Compound  System  Theory  Remark  Result
gas-phase reaction As(OMe)3 + H2O → As(OH)(OMe)2 + MeOH  -  r2SCAN-D4//PBE0-D3(BJ)  not checked against measurements; the barrier from the reactants' complex may be much higher  Δ‡H (one step, 298 K, from separated reactants) 82.8 kJ mol⁻¹
Ru(0001) (clean surface)  reaction Ru(tmm)(CO)3 → C7H5O3Ru* + H* (by C-H scission; Ru(tmm)(CO)3 = tricarbonyl(trimethylenemethane)ruthenium) at a full inhibitor layer of 2,2,6,6-tetramethyl-3,5-heptanedione (enol) (bound by Hthd → C11H19O2* + ½ H2; 1.9 per nm²), 1.57 nm² surface unit cell, gas-phase pressure of 10 Pa  transition-state theory on r2SCAN+rVV10  not checked against measurements; an unconfirmed saddle; assumes that the H is carried off; the inhibitors move aside, over an unknown barrier; the top may be a constrained point on the way into the layer; with estimated vibrations  log10 of the net turnover frequency in s⁻¹ at 150 °C, neglecting competing reactions -20.2; log10 of the net turnover frequency in s⁻¹ at 250 °C, neglecting competing reactions -16.6; log10 of the net turnover frequency in s⁻¹ at 350 °C, neglecting competing reactions -14.1
amorphous In-Ga-Zn oxide (In:Ga:Zn = 4:2:3)  O vacancy (charge +1; the missing O was bonded to 1 In, 1 Ga and 1 Zn; nearest metals Ga at 1.7 Å, In at 2.3 Å, Zn at 2.4 Å, In at 2.9 Å and Zn at 3.2 Å)  HSE06  not checked against measurements; a learned potential made the glass; it may ionize in a larger cell  energy relative to the average of the states with one more and one fewer electron (positive means this form is never stable) 0.52 eV
F_O in amorphous In-Ga-Zn-O (In:Ga:Zn = 5:1:6)  charge +1, as a fluoride ion, with F bonded to In at 2.10 Å, In at 2.20 Å, Zn at 2.34 Å  r2SCAN  a learned potential made the glass  maximum harmonic wavenumber ν̃_max of the defect atoms, host held fixed 417 cm⁻¹; Bader charge q_Bader of that F -0.80 e
Ru in place of one W atom 5.1 Å below the Si-terminated tetragonal WSi2(112) surface  -  r2SCAN+rVV10 on rescaled rev-vdW-DF2 geometries  the same calculation in rev-vdW-DF2 missed its lab check on pure metals  energy to replace one tungsten atom with ruthenium using the elemental solids as reservoirs -0.40 eV
gaseous Pt(CO)2(NCMe)⁺  doublet, cation of: (acetonitrile)dicarbonylplatinum  ωB97X-D3(BJ)  -  stockholder (Hirshfeld) charge on Pt 0.39 e; lowest CO ligand charge (Hirshfeld) 0.13 e; most positive stockholder (Hirshfeld) charge on a single carbon monoxide ligand 0.16 e; Hirshfeld charge on the acetonitrile ligand 0.32 e; unpaired spin population on platinum from Hirshfeld analysis 0.73; lowest Hirshfeld spin population among the carbonyl ligands 0.10
amorphous GaZnO_x (Ga/Zn = 1/1)  O atom (neighbours Ga at 1.85 Å (which has 4 O), Zn at 1.87 Å (4 O), Zn at 1.94 Å (4 O); 2.51 Å from the defect) at interstitial H (charge 0; as H on metal; nearest metals Zn at 1.8 Å, Zn at 1.9 Å, Zn at 3.0 Å, Ga at 3.2 Å and Zn at 3.3 Å)  r2SCAN  a learned potential made the glass; the structure isn't a minimum in HSE06; this form is never the stable one in HSE06  oxygen-17 isotropic hyperfine coupling (HFC) -28.3 MHz; principal ¹⁷O HFCC (smallest in magnitude) -8.3 MHz; intermediate-magnitude principal value of the ¹⁷O hyperfine tensor -8.6 MHz; principal value of A(¹⁷O) with the largest magnitude -67.9 MHz
SiH2N(C(CH3)(NCH(CH3)2))(CH(CH3)2) adsorbed on Ni/Si-terminated NiSi(010) (axes b < a < c)  -  rev-vdW-DF2  this method missed its lab check  formation energy with CH4(g), NH3(g), SiH4(g) and H2(g) as reference species 3.88 eV
O adsorbed on clean TiN(100), coverage 16.8 nm⁻²  reaction 1/2 O2(g) → O(surface), A = 0.71 nm² per surface cell  r2SCAN+rVV10  not checked against measurements; a rebuilt layer, which a real surface needn't reach; the slab may be too thin  integral reaction energy at this coverage, averaged from zero coverage -3.28 eV; interval-averaged reaction energy (coverage from 11.2/nm² to the current coverage) -3.17 eV
reaction PO2I(g) → POI(g) + O(g)  -  B2GP-PLYP-D3(BJ)//ωB97X-D3(BJ)  not checked against measurements  bond dissociation energy at 0 K 4.97 eV
amorphous indium gallium zinc oxide with an atomic ratio of In:Ga:Zn = 3:1:2  Zn atom (bonded to 4 O; 3.92 Å from the defect) at an O vacancy holding one H (charge +1; as H on metal; the missing O was bonded to 2 In and 2 Zn; nearest metals Zn at 1.9 Å, In at 2.1 Å, In at 2.9 Å, Zn at 3.1 Å and Ga at 3.1 Å)  r2SCAN  such values missed their lab check; a learned potential made the glass  ⁶⁷Zn quadrupole coupling constant (C_Q) 28.3 MHz; asymmetry parameter of the nuclear quadrupole interaction 0.82
Cu(111) (clean surface)  reaction [C6H5S]* + Ru(EtCp)2 → EtCp* + [C6H5S]Ru(EtCp) (Ru(EtCp)2 = bis(ethylcyclopentadienyl)ruthenium) at a full inhibitor layer of benzenethiol (bound by PhSH → C6H5S* + ½ H2; 5.4 per nm²), less one molecule per cell,, 1.48 nm² surface unit cell, gas-phase pressure of 10 Pa  transition-state theory on rev-vdW-DF2//r2SCAN+rVV10  not checked against measurements; a higher saddle may lie on the way; an inhibitor lifts off the surface, over an unknown barrier; from a constrained structure, not a true saddle; with estimated vibrations  log10 of the first-order rate constant for reaction of the adsorbed species, in s⁻¹, at 250 °C -17.2